At the PBE0-D3(BJ)//ωB97X-D3(BJ) level, the electron-induced ionization and fragmentation of an isolated Sb(CF3)3 molecule into a rearranged Sb(CF3)2⁺ ion and a neutral CF3 fragment (2 outgoing electrons) (remark: not checked against measurements) shows a thermochemical threshold Eth(0 K) of 10.87 eV.
At the r2SCAN with a full core hole level, an O atom (neighbours In at 2.07 Å (which has 4 O), In at 2.11 Å (5 O), In at 2.16 Å (6 O); 2.58 Å from the defect) at an O vacancy (charge 0; the missing O was bonded to 3 In; nearest metals In at 1.7 Å, In at 2.1 Å, In at 2.3 Å, In at 3.3 Å and In at 4.0 Å) in am-In2O3 (1 eV broadening, energy scale calibrated to ZnO's measured peak) (remark: such values missed their lab check; a learned potential made the glass; the structure isn't a minimum in HSE06; it may ionize in a larger cell) shows an O K-edge onset energy (σ = 0.25 Mb) of 530.91 eV, an O K-edge XAS intensity-weighted average energy (IWAE, 528–548 eV) of 538.04 eV, a position of the 1st of 2 absorption peaks at the O K edge of 532.7 eV and an O K-edge NEXAFS peak energy (2nd peak out of 2) of 537.8 eV.